Calculated properties

Lu2SnGeO7 [Imma] by r2SCAN -> atomic volume 11.6 Å³ per atom